Task: estimate the HSE06 hybrid DFT result for Zn on Sn's site in free-standing monolayer 1T-SnSe2 (remark: a charge is only barely stable; such values missed their lab check).
Answer: (2-/0) transition level above the valence band 1.50 eV, (2-/0) transition level below the conduction band 0.03 eV and CTL (0/-2) w.r.t. vacuum -5.08 eV